Simulation summary

Task: estimate the r2SCAN result for a Mg-for-Sr substitution (Mg$_{Sr}$) in Ba1 Ge1 Rh1 Sr1 in R3m (1 in every 7 substituted).
Answer: substitution energy 0.8 eV

Q: What does HSE06 give for a Cl-for-Se substitution (Cl$_{Se}$) (next to 2 Hf and 1 Te) in a sheet of Hf1 Se4 Te1 (1 in every 24 substituted) (remark: doubtful: it includes the strain energy of another functional's geometry)?
A: The substitution energy is 0.0 eV.

Task: estimate the MACE-MPA-0 (machine-learned potential) result for an O-for-Cl substitution (O$_{Cl}$) in Br2 Cl1 H1 K4 in P2/m (1 in every 4 substituted).
Answer: substitution energy 1.3 eV

Task: estimate the r2SCAN+D3(BJ) result for a Hf-for-Sc substitution (Hf$_{Sc}$) (next to 8 Ag) in Ag4 Rh1 Sc5 in P4/mmm (1 in every 20 substituted) (remark: doubtful: it includes the strain energy of another functional's geometry).
Answer: substitution energy 0.9 eV

Task: estimate the r2SCAN result for Sb substituting for As (site 3 of 3) in Ga8P5As3 in P1 (1 in 6).
Answer: substitution energy 0.8 eV

Q: What does PET-OMat-S (machine-learned potential) give for a Ga-for-Nb substitution (Ga$_{Nb}$) in niobium(II) sulfide in P3m1 (1 in every 18 substituted)?
A: The substitution energy is 1.8 eV.

Task: estimate the r2SCAN result for a Sn-for-Sb substitution (Sn$_{Sb}$) (site 3 of 3) in Ga2 In3 Sb5 in F222 (1 in every 15 substituted).
Answer: substitution energy 0.9 eV

Task: estimate the PBEsol result for an As-for-Ru substitution (As$_{Ru}$) in rutile ruthenium oxide (1 in every 8 substituted).
Answer: substitution energy -0.1 eV

Task: estimate the PET-MAD-S 1.6 (machine-learned potential) result for V substituting for Nb in NbB2 in P-3m1 (1 in 18).
Answer: substitution energy 0.2 eV

Q: What does r2SCAN give for an In-for-Mg substitution (In$_{Mg}$) (site 2 of 3) in Mg7 Sb1 in P-6m2 (1 in every 42 substituted) (remark: doubtful)?
A: The substitution energy is -0.4 eV.

Q: What does HSE06 give for a Pt-for-Au substitution (Pt$_{Au}$) in Au1 Ti2 V1 in P4/mmm (1 in every 8 substituted)?
A: The substitution energy is -1.4 eV.

Task: estimate the PBEsol result for Au substituting for Cu in TaCo4Cu in F-43m (1 in 4).
Answer: substitution energy -0.2 eV

Task: estimate the HSE06 result for a Bi-for-Pb substitution (Bi$_{Pb}$) in F6 Mg1 Pb1 in R-3 (1 in every 4 substituted) (remark: doubtful: it includes the strain energy of another functional's geometry).
Answer: substitution energy 0.0 eV

Q: What does optPBE-vdW give for Se substituting for Sn in Cu2ZnSnS4 in I-42m (1 in 4) (remark: doubtful: it includes the strain energy of another functional's geometry)?
A: The substitution energy is 2.5 eV.

Q: What does PET-OMat-S (machine-learned potential) give for Co substituting for Pd in Heusler TiPd2Sn in Fm-3m (1 in 16)?
A: The substitution energy is 0.7 eV.

Q: What does PET-OMAD-S (machine-learned potential) give for a Zr-for-In substitution (Zr$_{In}$) in β-W-type Nb$_{3}$In (1 in every 8 substituted)?
A: The substitution energy is 0.2 eV.

Task: estimate the r2SCAN result for Sb substituting for S (site 1 of 2) in SrCa5S6 in C2/m (1 in 18).
Answer: substitution energy 4.5 eV

Task: estimate the HSE06 result for a Li-for-Ga substitution (Li$_{Ga}$) in Ga1 In1 Mg14 in P4/mmm (1 in every 4 substituted).
Answer: substitution energy 0.4 eV

Task: estimate the MS-PBEl result for an Au-for-Cu substitution (Au$_{Cu}$) in Al3 Ba1 Cu2 in Cmcm (1 in every 8 substituted) (remark: doubtful: it includes the strain energy of another functional's geometry).
Answer: substitution energy -0.9 eV

Q: What does r2SCAN give for a Ti-for-Hf substitution (Ti$_{Hf}$) (14-fold site) in Hf2 Pt1 in Fd-3m (1 in every 16 substituted)?
A: The substitution energy is 0.2 eV.

Task: estimate the HSE06 result for a Li-for-Ag substitution (Li$_{Ag}$) in Ag1 Al7 Ca2 in P4mm (1 in every 4 substituted).
Answer: substitution energy 0.5 eV

Task: estimate the vdW-DF2 result for a Cu-for-Zn substitution (Cu$_{Zn}$) in Co1 Pt1 Zn2 in Fm-3m (1 in every 16 substituted) (remark: doubtful: it includes the strain energy of another functional's geometry).
Answer: substitution energy 0.5 eV

Q: What does HSE06+D3(BJ) give for Y substituting for Nb in 2H-NbS2 in P63/mmc (1 in 8)?
A: The substitution energy is -0.3 eV.

Task: estimate the r2SCAN+SOC result for a Na-for-Sr substitution (Na$_{Sr}$) in O8 Sr6 Ta1 in Fm-3m (1 in every 12 substituted) (remark: doubtful: it includes the strain energy of another functional's geometry).
Answer: substitution energy 0.1 eV

Q: What does r2SCAN give for a Nb-for-Ti substitution (Nb$_{Ti}$) (site 2 of 2) in Ru2 Ta1 Ti1 in Cmmm (1 in every 6 substituted)?
A: The substitution energy is 1.4 eV.

Q: What does r2SCAN give for Zr substituting for Ba (7-fold site) in Ba3Zn3Ga in P-1 (1 in 12)?
A: The substitution energy is 1.4 eV.

Task: estimate the PBEsol result for an Al-for-Pt substitution (Al$_{Pt}$) in In2 Pt1 in Fm-3m (1 in every 8 substituted) (remark: doubtful).
Answer: substitution energy 1.8 eV

Task: estimate the TM result for Se substituting for P (site 3 of 6) in In3Ga4P6As in Imm2 (1 in 12) (remark: doubtful: it includes the strain energy of another functional's geometry).
Answer: substitution energy 0.6 eV

Task: estimate the r2SCAN result for a Bi-for-Sb substitution (Bi$_{Sb}$) in Pd6 Sb2 Si1 in P31m (1 in every 12 substituted).
Answer: substitution energy 0.5 eV

Q: What does PBEsol give for an Al-for-Cd substitution (Al$_{Cd}$) in Cd2 S1 Se3 Zn2 in Amm2 (1 in every 8 substituted)?
A: The substitution energy is 0.3 eV.

Task: estimate the r2SCAN result for a Ge-for-C substitution (Ge$_{C}$) (next to 3 Nb and 3 Ta) in C4 Nb2 Ta1 V1 in R-3m (1 in every 16 substituted).
Answer: substitution energy 4.2 eV

Q: What does rVV10 give for a Cd-for-Ga substitution (Cd$_{Ga}$) (site 2 of 4) in Ga4 S1 Te3 in P-3m1 (1 in every 24 substituted)?
A: The substitution energy is 0.8 eV.